Calculated properties

Task: estimate the r2SCAN result for the Al$_\text{Li}$ defect in antifluorite Li$_{2}$O (substitution level 1/32).
Answer: ΔE$_{sub}$ 5.68 eV

Task: estimate the HSE06 result for the Al$_\text{Ga}$ defect in Ga$_{2}$Si$_{2}$O$_{7}$ (P2$_{1}$/c, no. 14) (substitution level 1/8).
Answer: ΔE$_{sub}$ -2.92 eV

Task: estimate the r2SCAN+rVV10 result for Ag substituting for Zn in ZnIn2Se4 (I41/amd) (1 in 4).
Answer: ΔE$_{sub}$ 1.75 eV

Task: estimate the r2SCAN+rVV10 result for the Si$_\text{Ga}$ defect (next to 1 Au and 2 Ga) in Ga$_{4}$Au$_{2}$Sc$_{3}$ (C2/m, no. 12) (substitution level 1/16).
Answer: ΔE$_{sub}$ 0.25 eV

Task: estimate the MACE-MPA-0 (machine-learned potential) result for the Mg$_\text{V}$ defect in B2 RuV (substitution level 1/16).
Answer: ΔE$_{sub}$ -1.07 eV

Task: estimate the HSE06 result for the Rh$_\text{Pt}$ defect in AlCuPt$_{2}$ (P4/mmm, no. 123) (substitution level 1/16).
Answer: ΔE$_{sub}$ 0.39 eV

Q: What does PET-OMat-S (machine-learned potential) give for the Cd$_\text{In}$ defect in Ga$_{5}$InBAs$_{7}$ (R3m, no. 160) (substitution level 1/4)?
A: The ΔE$_{sub}$ is 0.46 eV.

Task: estimate the LDA result for the In$_\text{Bi}$ defect (next to 1 Bi, 6 Ca and 1 Zn) in Bi$_{3}$Zn$_{2}$Ca$_{2}$ (P$\bar{1}$, no. 2) (substitution level 1/12).
Answer: ΔE$_{sub}$ 0.59 eV

Task: estimate the HSE06 result for Pb substituting for Ge (site 2 of 13) in Ge13SiC2 (P1) (1 in 26).
Answer: ΔE$_{sub}$ 0.37 eV

Q: What does PBEsol give for Ge substituting for Al in AlSb (F-43m) (1 in 27) (remark: doubtful)?
A: The ΔE$_{sub}$ is 1.00 eV.

Task: estimate the LDA result for Zn substituting for Al (next to 2 Ir and 6 Rh) in IrRh5Al6 (C2/m) (1 in 18) (remark: doubtful: it includes the strain energy of another functional's geometry).
Answer: ΔE$_{sub}$ 0.81 eV

Task: estimate the PBEsol result for W substituting for V in V3Co (Pm-3n) (1 in 24).
Answer: ΔE$_{sub}$ 0.44 eV